First-principles data

Task: estimate the HSE12s result for Ta<sub>10</sub>W<sub>8</sub>CoRu (space group I4/mmm) (remark: doubtful: it includes the strain energy of another functional's geometry).
Answer: energy relative to the composition-weighted average of Ta<sub>5</sub>W<sub>4</sub>Ru and Ta<sub>5</sub>W<sub>4</sub>Co in their P4/mmm forms 10.34 meV/atom